## zincblende Ge0.5Si0.5, vanadium at the germanium position, ordered approximant, q = -1 defect with 2 unpaired e⁻
DFT-PBEsol results
remark: from a small supercell, whose images affect the defect strongly
separation between the vanadium atom and each of its 4 nearest silicon atoms: 2.40 angstrom
V–Si bond-stretching force constant (4 nearest Si neighbours): 8.2 eV/Å²